According to RPBE + a Boltzmann size-effect model, Lu2Au2In (P4/mbm) ((101) single crystal, in-plane transport perpendicular to [010], fully diffuse surface scattering (p = 0)) (remark: not checked against measurements; its bulk resistivity comes from a calculation that missed its lab check; the phonons aren't converged; the lattice has imaginary phonons at 295 K in one or more functionals) has a 295 K resistivity of a square nanowire, 5 nm × 5 nm cross-section of 96.8 micro-ohm cm, a 295 K resistivity of a square nanowire, 10 nm × 10 nm cross-section of 71.5 micro-ohm cm and a 295 K resistivity of a square nanowire, 20 nm × 20 nm cross-section of 59.6 micro-ohm cm.
At the r2SCAN level, a Zn atom (bonded to 4 O; 2.64 Å from the defect) at interstitial H (charge -1; as a hydroxyl; nearest metals Zn at 2.5 Å, In at 2.5 Å, Zn at 2.5 Å, Zn at 2.6 Å and In at 2.7 Å) in a-In–Ga–Zn–O with cation ratio In:Ga:Zn = 2:1:3 (remark: not checked against measurements; a learned potential made the glass; it may ionize in a larger cell; metals trap two of the electrons, and in HSE06 such forms are almost never as stable as charge +1; without the cell's charged background, about 0.2 eV higher per unit of positive charge; with the core hole its sign may differ) shows an initial-state Zn 1s binding energy relative to the average for zinc in the defect-free film of -0.03 eV and a defect-induced initial-state shift in the Zn 1s binding energy of the same atom of 0.20 eV.
At the HSE06 level, Au_Si-In_Si in diamond cubic silicon (Fd-3m) (charge -1, spin 1/2, about Cs symmetry, nucleus: Si with 3 Si at 2.33 to 2.36 Å and 1 In at 2.54 Å, 4.57 Å from the atom with the most spin, mean of 2 alike) (remark: the isotropic part lacks core polarization) shows a weakest principal silicon-29 hyperfine coupling of -7.46 MHz, a median-magnitude eigenvalue of A(²⁹Si) of -7.49 MHz and a largest-magnitude principal value of the ²⁹Si hyperfine tensor of -18.8 MHz.
At the HSE06 level, a N_i center in HZO (Pc) (spin-polarized, total moment 0 μB at charge state -1 and 1 μB at charge state -2) (remark: one charge is never the lowest (negative U); such energies were too low in their lab check) shows an E_abs for electron photoemission to the conduction band from q = -2 (vertical) of 4.38 eV.
According to HSE06 ΔSCF on r2SCAN geometries, B_N-B_N in h-boron nitride (P63/mmc) (at the measured lattice, charge -2, atom: B with 4 B at 1.58 to 1.90 Å, part of the defect) (remark: such values missed their lab check, which had only other elements) has a B 1s core-level binding energy shift from the defect-free crystal of -7.10 eV.
According to r2SCAN + Landauer transport, cobalt substituting for Al at the Σ3 (112)[1-10] symmetric tilt grain boundary in L1₂ Al3Sc (GB solute coverage = 0.61 atoms nm⁻²) (remark: this method missed its lab check on pure metals' clean boundaries; what a magnetic solute adds depends strongly on the functional; the functionals differ on the solute's moment; may not be converged) has a spin-up specific resistance of 3.82 fΩ m² and a spin-down resistance-area product of 3.82 fΩ m².
According to r2SCAN+rVV10, a single Ta adatom at a close-packed step of Pt(100) (remark: this method missed its lab check on metal adatoms; the program warned about an electronic state; one such structure, met by chance) has an atomic adsorption energy with respect to the isolated atom, once incorporated into or reconstructing the surface of -10.990 eV.
According to r2SCAN ΔSCF on r2SCAN+rVV10 geometries, an F atom (in F5W; bonded to W) of the adsorbed product of the step O-H* + WF6 → O-WF5* + HF on hydroxyl-terminated beta-Ga2O3 (010) surface carrying 5.8 OH/nm² at terminal sites and 5.8 OH/nm² at bridging sites (0.73 nm⁻² coverage) (remark: not checked against measurements; the product may have lower forms) has an initial-state contribution to the F 1s core-level shift relative to F bonded to W in gas-phase WF6 of -2.25 eV.
According to r2SCAN, Mg_Si-Si_N in beta-silicon nitride (P63/m) (charge -1, C1 symmetry, local vibrational mode: the 6th highest of 6, mostly of atoms other than the defect's Mg, in a phonon gap) (remark: its lab check passed, but had no case like this; the structure may be metastable in r2SCAN) has a harmonic wavenumber of 808 1/cm.
At the ωB97X-D3(BJ) level, gaseous PH2(NiPr2) (name: (diisopropylamino)phosphine) shows a Hirshfeld charge on P of 0.08 e, a stockholder (Hirshfeld) charge on each H atom attached solely to the central P of -0.03 e and a summed Hirshfeld atomic charges of the diisopropylamido ligand of -0.03 e.
At the rev-vdW-DF2 level, the band of the Si-O stretch of O bonded to Hf and Si (mixed with the bend of OH bonded to Hf and Si; the higher in wavenumber of 2 such; one mode per cell) at the reacting site after the step O-H* + O-Hf(OH)3* → (O)2Hf(OH)2* + H2O (earlier: HfCl4 binds at O-H and loses Cl as HCl, then H2O replaces the grafted group's Cl with OH, releasing HCl (three times)) on amorphous SiO2 with 4.1 OH/nm² (supercell cross-section 1.5 nm²) (remark: such values missed their lab check in r2SCAN+rVV10; one small patch, and a learned potential made the glass; the product may have lower forms) shows a harmonic wavenumber of 1051 1/cm.
According to HSE06, Al_Si-Cl_C in 4H-silicon carbide (4H polytype, charge -1, spin 1/2, on the hexagonal site of C and the quasi-cubic site of Si, about C1 symmetry, nucleus: Si with 4 C at 1.88 to 1.90 Å and 1 Si at 2.63 Å, 2.63 Å from the atom with the most spin) (remark: the isotropic part lacks core polarization) has a weakest principal silicon-29 hyperfine coupling of -12.7 MHz, a median-magnitude eigenvalue of A(²⁹Si) of -12.9 MHz and a largest-magnitude principal value of the ²⁹Si hyperfine tensor of -16.8 MHz.
According to r2SCAN, an N atom with a dangling bond and two back bonds to Si near the boundary between nitridated SiO2 and the (110) Si substrate (0.3 Å into the amorphous SiO2 from interface 2, total charge 0, reaction: N-H + H′2 → N-H′ + HH′) (remark: one path at one site in one model; the same calculation in HSE06 missed its lab check) has a forward barrier height of 3.24 eV, a backward barrier of 3.24 eV and an energy change of the reaction (products minus reactants) of 0.00 eV.
At the r2SCAN+rVV10 level, the band of the umbrella of CH3 bonded to N (mixed with the antisymmetric deformation of CH3 bonded to Si; 2 modes per cell) at the reacting site before the step SiMe3* → SiMe2* + Me* (earlier: SiMe3(NMe2) dissociates at its bond to NMe2) on uncovered (111) face of iridium (supercell cross-section 1.0 nm²) (remark: such values missed their lab check in r2SCAN+rVV10) shows a minimum harmonic wavenumber among the band's modes of 1409 1/cm and a harmonic wave number of the uppermost mode in the band of 1439 1/cm.
At the TASK on r2SCAN geometries level, yttrium-doped c-SrTiO3 (Pm-3m) (Y on 6.25% of Sr sites, 1.0×10²¹ Y atoms per cm³) (periodically repeated neutral dopants, lattice constants fixed at the undoped r2SCAN values, no SOC) (remark: not checked against measurements; forms that distort the whole host were lower) shows an EF − EC (rigid-band approximation, undoped host at the same electron concentration) of 0.137 eV and a Fermi-level density of states N(EF) for the same number of electrons in rigid host bands of 1.5e+22 per eV per cm³.
According to r2SCAN molecular dynamics, the recoil ejection of Hf from the surface of amorphous HfO2 (6.7 OH per nm²) after substitution of Cl for OH at 3.3 per nm² (outward normal kick of 15.57 eV, Hf site with 5 Hf-O and 2 Hf-Cl bonds to the surface, 3.39 Å down from the uppermost atom, 1.19 nm² surface cell at 0 K, one trajectory) (remark: may be off, as the trajectory didn't conserve energy well; a learned potential made the glass) has a potential energy gain after 13.3 fs of 2.18 eV, a potential energy gain after 28.3 fs of 5.30 eV, a potential energy gain after 44.8 fs of 7.57 eV, a potential energy gain after 67.3 fs of 9.17 eV, a potential energy gain after 95.8 fs of 9.37 eV and a potential energy gain after 128.5 fs of 8.95 eV.
At the optB88-vdW on rev-vdW-DF2 geometries level, an ordered monolayer of the sulfonic acid C6H6O3S (R-SO3H → RSO3* + ½ H2, R = phenyl) on bare Mo(110) (3.58 molecules per nm², 1 per cell) (remark: not checked against measurements; noisy by about 0.05 eV) shows a WF of the uncoated surface of 4.84 eV.
At the r2SCAN+rVV10 level, the Ni_2 cluster supported on bare rutile TiO2(110) (putative global minimum, unreacted with the surface) (remark: this method missed its lab check; depends on the slab's thickness) shows an average adatom–adatom binding energy per atom of the cluster, isolated-adatom reference (positive = attractive) of 0.33 eV, a detachment energy of one atom to an isolated adatom of 0.67 eV, a ΔE per atom relative to bulk metal of 1.87 eV and a binding energy per atom relative to free atoms (positive = bound) of 2.98 eV.
According to collision-limit rate theory on PW6B95-D3(BJ)//ωB97X-D3(BJ), the homogeneous gas-phase protolytic reaction between ReCl5 and HCOOH producing Re(HCOO)Cl4 and HCl (remark: the same calculation in ωB97M-V missed its lab check on rates; no saddle was found, and the real rate may be far lower; strong spin-orbit coupling is left out) has a log10 of an upper limit on the rate constant (cm³ molecule⁻¹ s⁻¹) at 100 °C in the high-pressure limit of -11.4, a log10 of an upper limit on the rate constant (cm³ molecule⁻¹ s⁻¹) at 200 °C in the high-pressure limit of -11.2, a log10 of an upper limit on the rate constant (cm³ molecule⁻¹ s⁻¹) at 300 °C in the high-pressure limit of -11.1 and a log10 of an upper limit on the rate constant (cm³ molecule⁻¹ s⁻¹) at 400 °C in the high-pressure limit of -11.0.
According to r2SCAN, an O atom (bonded to 3 Ga; 3.39 Å from the defect) at an O vacancy holding one H (charge -1; as H on metal; the missing O was bonded to 2 Ga and 1 Zn; nearest metals Ga at 1.6 Å, Ga at 1.6 Å, Zn at 2.3 Å, Ga at 2.9 Å and Ga at 3.1 Å) in amorphous Ga-Zn oxide (Ga:Zn = 5:1) (remark: such values missed their lab check; a learned potential made the glass; metals trap two of the electrons) has an oxygen-17 quadrupolar coupling C_Q of 4.38 MHz and an electric field gradient asymmetry parameter of 0.75.
At the RPBE on r2SCAN geometries level, Mg migration by the vacancy mechanism in Ta2N (P-31m) (on Ta's site, paired with a vacancy of Ta) (remark: not checked against measurements) shows a solute–vacancy binding energy (positive = attractive) of 0.01 eV.
At the r2SCAN level, an O atom (bonded to 1 In and 3 Zn; 2.26 Å from the defect) at an O vacancy holding two H (charge +2; as one H on metal and a hydroxyl; the missing O was bonded to 2 In and 2 Zn; nearest metals Zn at 1.9 Å, In at 2.4 Å, Zn at 2.7 Å, In at 2.7 Å and Zn at 3.1 Å) in a-In-Zn-O (cation ratio In:Zn = 1:2) (remark: not checked against measurements; a learned potential made the glass; without the cell's charged background, about 0.2 eV higher per unit of positive charge; with the core hole its sign may differ) shows an initial-state O 1s binding energy relative to the average for oxygen in the defect-free film of 0.51 eV and a defect-induced initial-state shift in the O 1s binding energy of the same atom of 0.34 eV.
According to r2SCAN, an O atom (bonded to 4 Zn; 3.88 Å from the defect) at an O vacancy (charge +2; the missing O was bonded to 4 Zn; nearest metals Zn at 2.3 Å, Zn at 2.4 Å, Zn at 2.6 Å, Zn at 3.3 Å and Zn at 3.4 Å) in a-Ga-Zn-O (cation ratio Ga:Zn = 1:5) (remark: not checked against measurements; a learned potential made the glass; without the cell's charged background, about 0.2 eV higher per unit of positive charge; with the core hole its sign may differ) has an initial-state O 1s binding energy relative to the average for oxygen in the defect-free film of -0.06 eV and a defect-induced initial-state shift in the O 1s binding energy of the same atom of -0.32 eV.
At the r2SCAN+rVV10//rev-vdW-DF2 level, dissociation of adsorbed Rh(hfac)(CO)2 into adsorbed Rh(hfac)(CO) and adsorbed CO on Rh(111) carrying 11.4 preadsorbed Al atoms per nm² (1.57 nm² cell, hfac: hexafluoroacetylacetonate) (remark: the same calculation in rev-vdW-DF2 missed its lab check on clean surfaces' barriers; the layer has a lower arrangement that the search missed; the surface itself rearranges; the search may have missed a lower arrangement of the layer; the slab's lower magnetic state isn't used) shows an ETS relative to the gas-phase reactant of -5.61 eV.